Within r2SCAN+D3(BJ), a N atom occupying an O lattice site (site 3 of 3) in O5 V2 [P2₁/c] (5% N-doped) is found to have a net spin magnetisation per cell of 1 μB and a largest atomic spin magnetic moment of 0.627 μB.